DFT results

crystal & space group & case & theory & density of states within about 0.2 eV of the Fermi level [states/eV per atom] \\
\hline
N5 Ti2 V1 Zr2 & #166 & (0001) biaxial strain, ε = -0.8% & DFT-LDA & 0.451 \\
Ag2Ni3Sn2 & C2/m & -3.6% biaxial strain in the (001) plane & PW91 & 0.605 \\